Calculated properties

We ran PBEsol ΔSCF on r²SCAN+rVV10 geometries on an F atom (bonded to Hf; one of 2 alike) of intact adsorbed HfF4 on NH2-, OH- and NH-terminated amorphous Si2N2O (1.7, 3.4 and 3.4 per nm², respectively) (surface coverage 0.85 nm⁻²) (remark: not checked against measurements; one small patch, and a learned potential made the glass; the surface is metastable, as it has a lower form) and found that its F 1s core-electron binding energy shift (ΔCEBE) relative to F bound to Hf in an isolated HfF4 molecule is -3.12 eV.
We ran HSE06 on S on N's site next to Zr on Al's site in wurtzite AlN (space group P63mc) (charge -1, spin 1/2, about C1 symmetry, nucleus: Al with 4 N at 1.82 to 1.91 Å, 3.12 Å from the atom with the most spin) (remark: the ground state is unsure) and found that its ²⁷Al nuclear quadrupole coupling constant (NQCC) is -5.49 MHz, its EFG asymmetry (Vxx − Vyy)/Vzz is 0.49, its Voronoi spin population of the atom is 0.004 electrons, its l = 0 projected spin population in the atom's PAW sphere is 0.001 electrons, its site-projected net spin of p character (PAW sphere) is 0.001 electrons and its Nd↑ − Nd↓ in the atom's PAW sphere is 0.001 electrons.
When the loss of one O atom from adsorbed CCHCHCO to the Ir(100) surface, leaving CCHCHC* and O* is calculated with harmonic transition-state theory on RPBE//rev-vdW-DF2, the log10(kf/s⁻¹) at 200 °C is -1.5, the log10(kf/s⁻¹) at 300 °C is 0.9, the log10(kf/s⁻¹) at 400 °C is 2.7 and the 300 °C reverse rate constant per site at unit coverages, log10(k/s⁻¹) is 3.3.
We ran HSE06 on Gd_Pb in rock-salt PbSe (remark: a further charge may be stable; this method missed its lab check) and found that its upper limit of the stable charge-state range is 1 e and its minimum stable charge q_min is 0.00 e.
When H2O2 oxidation of the Si–H bond of the Si model cluster Si(SiH3)3–H in water (stepwise oxidation mechanism, 4 additional explicit waters, etchant concentration 1 mol/L) is calculated with PBE0-D3(BJ)/SMD//B3LYP-D4 (remark: this method missed its lab check), the ΔG(separated reactants → reactant complex) at 25 °C is 28.0 kJ mol⁻¹, the G_rel of the Si–O bond-forming, H-transfer transition state TS1 (25 °C, zero at separated reactants) is 106.8 kJ mol⁻¹, the ΔG(separated reactants → intermediate adduct) at 25 °C is 101.7 kJ mol⁻¹, the relative Gibbs energy of TS2 at 25 °C (forming H–O, breaking Si–H and O–O, separated reactants = 0) is 131.2 kJ mol⁻¹ and the relative free energy of the product complex (PC) at 25 °C, with the sum of the isolated reactants set to zero is -376.4 kJ mol⁻¹.
When hydrolytic cleavage of the gallium–nitrogen bond of the GaN model compound Ga(OH)F(H2O)-NHGa(OH)2(H2O) by H2O in an aqueous medium (extra explicit H2O: 3, medium: pure water, reaction: hydrolysis) is calculated with r²SCAN-D4/SMD//B3LYP-D4 (remark: this method missed its lab check; the metal has fewer neighbors than in many solids, so may react far more easily than its film; the metal may hold too few waters; ωB97M-V's barriers on metals are below measured ones; forms with a further bridge, which can be much lower, were left out), the Gibbs energy of activation at 25 °C taken as the largest increase from the reactants or any preceding minimum is 54.0 kJ mol⁻¹ and the base-10 logarithm of the per-bond Eyring rate (s⁻¹) in neat water at 25 °C is 3.3.
When substitutionally Al-doped MgZnO2 (Pmc21), Al_Mg on 3.12% of the Mg sites, 6.6×10²⁰ cm⁻³ (ordered alloy, periodic dopants in charge state q = 0, undoped lattice parameters from r2SCAN, w/o SOC) is calculated with TASK on r²SCAN geometries (remark: the same calculation in HSE06 missed its lab check), the calculated change in the gap between the host-like VBM and CBM on doping is -0.082 eV.
We ran PBEsol on HSE06 geometries on Cl on O's site next to N on O's site in monoclinic ZrO2 (space group P21/c) (charge +1, spin 1/2, on the O site with 3 Zr at a mean 2.09 Å and the O site with 3 Zr at a mean 2.09 Å, about C1 symmetry, nucleus: Cl with 3 Zr at 2.42 to 2.63 Å and 3 O at 2.65 to 2.71 Å, part of the defect, 2.8 Å from the atom with the most spin) (remark: this charge is never the stable one) and found that its eQV_zz/h for ³⁵Cl is 9.38 MHz and its Voronoi spin population of the atom is 0.002 electrons.
We ran G0W0@ωB97X-D3(BJ)//ωB97X-D3(BJ) on gaseous NiCl2(NHMe2) (name: dichloro(dimethylamine)nickel) (remark: not checked against measurements) and found that its ionization energy of occupied level 25, counted from the highest, degenerate levels grouped is 14.8 eV, its ionization energy of occupied level 26, counted from the highest, degenerate levels grouped is 15.2 eV, its ionization energy of occupied level 27, counted from the highest, degenerate levels grouped is 15.2 eV, its ionization energy of occupied level 28, counted from the highest, degenerate levels grouped is 16.5 eV, its ionization energy of occupied level 29, counted from the highest, degenerate levels grouped is 17.1 eV and its ionization energy of occupied level 30, counted from the highest, degenerate levels grouped is 17.2 eV.
We ran r2SCAN on a Ga atom (with a share of the trapped electrons; neighbours O at 1.90, 1.91 and 1.91 Å; nearest metal Ga at 2.47 Å; 1.51 Å from the defect) at an O vacancy with one H 2.8 Å away (charge -1; as H on metal; the missing O was bonded to 3 Ga; the metals nearest to the vacant site are Ga at 1.5 Å, Ga at 1.6 Å, Ga at 2.3 Å, Ga at 2.9 Å and Ga at 3.1 Å) in amorphous ternary oxide containing gallium and zinc in a mole ratio of 5 to 1 (remark: a learned potential made the glass; metals trap two of the electrons) and found that its number of s electrons gained within the atom's sphere on introducing the defect is 0.09.
When a surface O atom (bonded to H and 2 Zn; accepting an H bond from O; 0.3 Å above the adsorbate-free surface's top heavy atom) beside intact adsorbed SiH2Cl2 on hydroxylated wurtzite ZnO(0001), with 5.6 bridging OH per nm² (coverage 0.92 per nm²) is calculated with r²SCAN ΔSCF on r²SCAN+rVV10 geometries (remark: its lab check passed, but had no case like this; the slab has an unscreened polarization field; the slab's own field lowers the top's lines by roughly 0.2 eV against the substrate's; at best metastable, as a reacted form is lower; a bond of the surface opens), the O 1s binding energy (referenced to the vacuum level of the adsorbate-free surface, calibrated to one measured line) is 534.49 eV, the O 1s core-level shift with respect to the substrate line is 1.22 eV and the initial-state contribution to the substrate-referenced oxygen 1s binding-energy shift is 0.12 eV.
We ran PBEsol on rescaled r²SCAN geometries on I trapped at a vacancy of Ta in TaN (space group P-62m) (the lowest of the inequivalent Ta sites, I next to 3 N and 1 Ta, including the vacancy's formation, I taken from HI with release of H2, removed Ta referred to the pure element) (remark: not checked against measurements) and found that its dissolution energy neglecting zero-point vibrations is 7.31 eV and its dissolution energy with r2SCAN zero-point correction is 7.33 eV.